Q: What does r2SCAN+rVV10 give for Cs5Co2Fe2O9 (P1)?
A: The cell volume per atom is 18.9 Å^3/atom.

Q: What does r2SCAN meta-GGA give for Gd<sub>2</sub>Ir<sub>6</sub>Cu<sub>6</sub>Zn<sub>5</sub> (No. 166)?
A: The density is 12.72 g cm⁻³, the cohesive energy (E<sub>coh</sub>) is 4.59 eV atom⁻¹ and the total DOS at the Fermi energy is 0.42 per eV per atom.

Q: What does r2SCAN meta-GGA give for VCO3 (R-3c)?
A: The calculated minimum direct energy gap is 1.84 eV.

Task: estimate the r2SCAN meta-GGA result for Ba3GeO5 (I4/mcm) (no spin).
Answer: cell volume per atom 17.3 Å^3/atom

Q: What does r2SCAN meta-GGA give for Er2NiSb2 (P-4m2)?
A: The cell volume per atom is 24.0 Å^3/atom.

Task: estimate the r2SCAN meta-GGA result for GdNi5 (F-43m).
Answer: highest magnetic moment on any atom 7.10 μ_B, saturation magnetic polarisation J<sub>s</sub> 0.67 T, magnitude of the spin polarisation of the Fermi-level density of states 83 % and energetic preference for ferromagnetism over the lowest-lying alternative ordering -13 meV per magnetic atom
Experimentally, GdNi5 (CaCu5 type, P6/mmm) has a saturation moment per atom of 1.02 μB (1.4 K).

Task: estimate the HSE06 hybrid DFT result for Li<sub>2</sub>ThN<sub>2</sub> (No. 164).
Answer: calculated E<sub>gap</sub> 3.27 eV

Task: estimate the DFT (PBEsol) result for V<sub>3</sub>WMn<sub>8</sub>Al<sub>2</sub>Si<sub>2</sub> (No. 123).
Answer: cell volume per atom 11.6 Å^3/atom

Task: estimate the r2SCAN+rVV10 result for Mn<sub>4</sub>Ni<sub>4</sub>Be<sub>2</sub>P (No. 129).
Answer: cell volume per atom 11.2 Å^3/atom

Q: What does r2SCANh give for Cs<sub>2</sub>LiInH<sub>6</sub> (No. 164)?
A: The formation energy per atom is -0.23 eV atom⁻¹.

Task: estimate the DFT (PBE) result for CeZr4N5 (R-3m).
Answer: calculated E<sub>gap</sub> 0.00 eV

Q: What does r2SCAN meta-GGA give for Zr<sub>5</sub>MnAl<sub>3</sub> (No. 193)?
A: The cell volume per atom is 19.9 Å^3/atom.